First-principles data

| crystal | space group | case | theory | remark | average distance from the V site to its 6 nearest neighbors [Å] |
|---|---|---|---|---|---|
| vanadia (V$_2$O$_5$) | Cmmm, #65 | on the lattice of Ta2O5 | DFT (PBEsol) | - | 2.006 |
| Li$_2$VO$_3$ | Cc, #9 | - | DFT (PBE) | - | 1.949 |
| VSn$_3$O$_8$ | P2, #3 | - | DFT (PBEsol) | - | 1.943 |
| TaWVP$_3$ | Cm, #8 | - | r2SCAN meta-GGA | - | 2.436 |
| VMo$_3$S$_6$Se$_2$ | Pm, #6 | - | r2SCAN+D3(BJ) | - | 2.384 |
| HfVCl$_8$ | P2, #3 | - | PBE+D3(BJ) | - | 2.339 |
| TaVO$_5$ | Cm, #8 | - | DFT (PBE) | - | 1.960 |
| Zr$_5$VN$_6$ | C2/m, #12 | - | DFT (PBEsol) | - | 2.224 |
| V$_5$SnN$_6$ | C2/m, #12 | - | DFT (PBEsol) | - | 2.101 |
| Nb$_3$V$_2$N$_5$ | C2/m, #12 | - | DFT (PBE) | not the ground state | 2.127 |
| Ca2VPtO6 | C2/m | - | DFT (PBEsol) | - | 1.954 |
| WV$_5$N$_6$ | C2/m, #12 | - | DFT (PBE) | - | 2.085 |
| VTi$_2$ZrN$_4$ | P2/m, #10 | - | DFT (PBEsol) | - | 2.141 |
| V3MoSe6Te2 | Pm | - | rev-vdW-DF2 | - | 2.540 |
| HfZrV$_4$N$_6$ | C2/m, #12 | - | DFT (PBEsol) | - | 2.116 |